{"formula": "orthorhombic Sr3GeO(100) grown on cubic C(110)", "xc": "r2SCAN+rVV10 with HSE06 band edges", "valence offset (film less substrate) [eV]": 1.61, "conduction offset (film less substrate) [eV]": -3.04}
{"formula": "SrHfO3/KTaO3 on a (001) KTaO3 substrate", "xc": "a dielectric-dependent hybrid + SOC", "hole barrier from the first layer into the second [eV]": -0.172, "computed first layer's gap [eV]": 6.313, "computed second layer's gap [eV]": 3.775}
{"formula": "hexagonal Pt2B(0001) on orthorhombic YScO3(001)", "xc": "r2SCAN+rVV10", "remark": "this method failed a lab check: work of separation", "work of separation [J/m²]": 1.94}
{"formula": "Fm-3m Al(100) on Cmc21 Mg2PN3(100)", "xc": "r2SCAN+rVV10 with HSE06 band edges", "remark": "this method failed a lab check: a barrier's change between two metals on one substrate", "electron barrier [eV]": 2.59, "hole barrier [eV]": 2.56}
{"formula": "Nb3Ga/Si(111)", "xc": "DFT (r2SCAN)", "interface energy [J/m²]": -0.04}
{"formula": "interface between a-Hf0.8Al0.2O1.9 and single-layer MoTe2", "xc": "r2SCAN with hybrid band edges", "remark": "a learned potential made the glass; this method failed its lab check", "electron barrier [eV]": 1.802, "hole barrier [eV]": 3.215}
{"formula": "Rh2P/β-Ga2O3(001)", "xc": "DFT (r2SCAN)", "interface energy [J/m²]": 1.92}
{"formula": "tetragonal CuAlSe2(110) grown on tetragonal ZnSiAs2(110)", "xc": "r2SCAN+rVV10 with dielectric-dependent hybrid r2SCAN band edges", "remark": "not checked against measurements", "valence offset (film less substrate) [eV]": -0.61, "conduction offset (film less substrate) [eV]": 0.18}